Computed values

Calculations on Rh4CuAl3 (R-3m) (+0.5% uniaxial strain along [1-100]) with r²SCAN yield an electronic DOS in a window of about ±0.2 eV centered on the Fermi energy of 0.347 states/eV per atom, a total energy per atom referenced to zero strain of 0.278 meV/atom and a uniaxial normal stress (compression negative) of 1.365 GPa.
With GGA-PBEsol, we obtain for InB₄N₅ (No. 44) (remark: without LO-TO splitting) a highest phonon wavenumber at q = 0 (without LO–TO splitting) of 1114 cm^-1.